- LiBr (P63/mmc), -3% biaxial strain in the (10-10) plane, other dimensions held: GW (G₀W₀@PBE) calculated direct band gap 7.245 eV; vs observed: unstrained LiBr (Fm-3m): band gap 7.9 eV